DFT results

| Crystal | Space group | System | Functional | Result |
|---|---|---|---|---|
| Sr2ScAlO6 | Fm-3m | - | MACE-MPA-0 (machine-learned potential) | volume 12.8 Å³ per atom |
| BaScGeF | P4/nmm | - | HSE06 | computed smallest direct gap 1.408 eV; shear modulus (Hill average) 23.82 GPa; Young's modulus (Hill average) 60.21 GPa; elastic constant C11 92.66 GPa; elastic constant C12 20.23 GPa; elastic constant C13 29.82 GPa |
| Ga3N2As | P3m1 | +2% (10-10) biaxial strain | PBEsol+D3(BJ) | density of states within about 0.4 eV of the Fermi level 0.122 states/eV per atom |
| Cs2SCl4Br2 | I4/mmm | - | r2SCAN | computed smallest direct gap 2.346 eV |